First-principles data

We ran vdW-DF3-opt1 on Ta3WAl12 in Immm and found that its density of states within about 0.4 eV of the Fermi level is 0.282 states/eV per atom.
We ran r2SCAN on a Nb substitutional on Ta (NbTa) (site 4 of 4) in a sheet of Ta₄WSe₁₀ (sublattice concentration 1/8) and found that its density of states within about 0.4 eV of the Fermi level is 0.421 states/eV per atom.
When WB (tungsten monoboride) in C2/c, No. 15 is calculated with SOGGA11, the density of states within about 0.4 eV of the Fermi level is 0.373 states/eV per atom.
We ran HLE17 on a neutral In interstitial (Inᵢ) in InBi (indium bismuthide) in Cmce, No. 64 (32-atom host supercell) and found that its density of states within about 0.4 eV of the Fermi level is 0.501 states/eV per atom.
When Sn substituting for As in UAs in Pm-3m (1 in 16) is calculated with r2SCAN, the density of states within about 0.4 eV of the Fermi level is 1.159 states/eV per atom, the spin polarisation near the Fermi level is 79.47 %, the net spin moment of the cell is 46.62 μB and the largest spin moment on one atom is 2.803 μB.
We ran HSEsol on a neutral As vacancy (VAs) (site 2 of 3) in Sr₂Cu₃NiAs₄ in P4̄m2, No. 115 (30-atom host supercell) and found that its density of states within about 0.4 eV of the Fermi level is 0.355 states/eV per atom.
When a Cr substitutional on vanadium (Cr_V) in A15 trivanadium silicide in Pm3̄n, No. 223 (Cr doping level: 16.7%) is calculated with WC, the density of states within about 0.4 eV of the Fermi level is 1.145 states/eV per atom.
When a neutral Au-on-Ga antisite (AuGa) (site 2 of 2) in Sc₄AuGa₃ in P4/mmm, No. 123 (32-atom host supercell) is calculated with HISS, the density of states within about 0.4 eV of the Fermi level is 0.382 states/eV per atom.
We ran r2SCAN on a neutral F vacancy in Fr2HgF6 in Fm-3m (36-atom cell) (remark: doubtful: the average over energy may be far from the value at the Fermi level itself, and can even change the other way) and found that its density of states within about 0.4 eV of the Fermi level is 0.614 states/eV per atom.
We ran SOGGA on neutral O in an interstitial position (Oᵢ) in Au (gold) in R3̄m, No. 166 (27-atom host supercell) (remark: doubtful) and found that its density of states within about 0.4 eV of the Fermi level is 0.272 states/eV per atom.
When Al substituting for Zn (site 2 of 5) in Y2AuZn7 in C222 (1 in 21) is calculated with HSE06, the density of states within about 0.4 eV of the Fermi level is 0.428 states/eV per atom.
We ran HSE06 on Pd substituting for Si in YSi2 in P6/mmm (1 in 16) and found that its density of states within about 0.4 eV of the Fermi level is 0.370 states/eV per atom.
When a Cl substitutional on O (ClO) in Zr₃O in P6₃22, No. 182 (sublattice concentration 1/6) is calculated with HSE06, the density of states within about 0.4 eV of the Fermi level is 0.483 states/eV per atom.
We ran PBEsol on a neutral Y vacancy (VY) in Y₂Co₃Ge in R3̄m, No. 166 (24-atom host supercell) (remark: doubtful: the cells may be in different spin or electronic states, so their differences needn't come from the stated change) and found that its density of states within about 0.4 eV of the Fermi level is 1.171 states/eV per atom.
We ran r2SCAN on antiperovskite La₃InN in Pm3̄m, No. 221 and found that its density of states within about 0.4 eV of the Fermi level is 0.494 states/eV per atom.
We ran r2SCAN on Ta substituting for V in BaRuV2O8 in P-3m1 (1 in 6) (remark: doubtful: the average over energy may be far from the value at the Fermi level itself, and can even change the other way) and found that its density of states within about 0.4 eV of the Fermi level is 0.191 states/eV per atom and its spin polarisation near the Fermi level is -98.45 %.